DFT results

A Pb dopant on a Si site in beta-N4Si3 (charge -1, spin 1/2, about Cs symmetry, nucleus: Si with 4 N at 1.66 to 1.76 Å, 3.22 Å from the atom with the most spin, mean of 2 alike) was studied in PBEsol on HSE06 geometries (remark: this charge is never the stable one), where its site spin magnetisation (Voronoi-cell integration) equals 0.008 electrons. S on Si's site in 4H-SiC in P63mc (4H polytype, charge -1, spin 1/2, on the quasi-cubic site of Si, about Cs symmetry, nucleus: C with 1 S at 1.87 Å and 3 Si at 1.88 Å, 3.27 Å from the atom with the most spin) was studied in r2SCAN on HSE06 geometries, where its site spin magnetisation (Voronoi-cell integration) equals 0.130 electrons. Within DD-PBE0 on HSE06 geometries, an O-site vacancy adjacent to a Sc dopant on a Hf site in monoclinic HfO2 (charge 0, spin 1/2, on the O site with 3 Hf at a mean 2.08 Å, about C1 symmetry, nucleus: Hf with 6 O at 2.04 to 2.22 Å, 3.43 Å from the atom with the most spin) is found to have a site spin magnetisation (Voronoi-cell integration) of 0.208 electrons. The Cr interstitial adjacent to substitutional Zn in Si (charge -1, spin 5/2, about C3v symmetry, nucleus: Si with 4 Si at 2.32 to 2.36 Å, 4.83 Å from the atom with the most spin, mean of 3 alike) was studied in PBEsol on HSE06 geometries, where its site spin magnetisation (Voronoi-cell integration) equals 0.036 electrons.